Calculated properties

* In<sub>2</sub>AuLiSe<sub>4</sub> (I-4, no. 82): r2SCAN (remark: doubtful: it includes the strain energy of another functional's geometry) E<sub>form</sub> -0.7 eV per atom
* Hf<sub>2</sub>ZrSr<sub>3</sub>O<sub>9</sub> (P4/mmm, no. 123): r2SCAN ρ 6.765 g/cm³, mean nearest-neighbor separation 2.226 Å, lattice parameter a 4.120 Å, length of lattice vector c 12.36 Å, Hf-site bond length averaged over the 6 nearest neighbours 2.057 Å
* In2Ga3N5 (R3m): PBEsol (remark: doubtful) E<sub>form</sub> -0.3 eV per atom
* AuAgIn6 (R-3m), on the lattice of AuAgHg6: PBE average DOS within approximately ±0.2 eV of the Fermi level 0.445 states/eV per atom
* BiNbO<sub>5</sub> (Cc, no. 9): r2SCAN (remark: doubtful: it includes the strain energy of another functional's geometry) E<sub>form</sub> -1.9 eV per atom
* Sn<sub>3</sub>PO<sub>4</sub>F<sub>3</sub> (R3, no. 146), uniaxial strain ε = +1.6% along [1-100]: LAK (remark: doubtful) hole eff. mass (directional harmonic avg.) 5.094 m₀
* BeNaCsF<sub>4</sub> (P6<sub>3</sub>, no. 173): PBEsol electron effective mass 0.56 m₀
* SnSi2C3 (P63mc): r2SCAN polycrystalline transverse sound velocity 5.474 km/s, θ<sub>D</sub> from the mean sound velocity 781.8 K